GGA-PBEsol run on Ni₂Co₃Pd in P-6m2, no. 187, biaxially strained by -1.5% in the (11-20) plane, cell otherwise fixed finished: DOS within ~0.2 eV of EF = 1.006 states/eV per atom, electron spin polarization in an energy window around EF = -68.29 %, largest single-site spin moment (m_max) = 1.785 Bohr magnetons, strain energy = 8.745 meV atom⁻¹, mean in-plane stress σ∥ (positive = tensile) = -8.638 GPa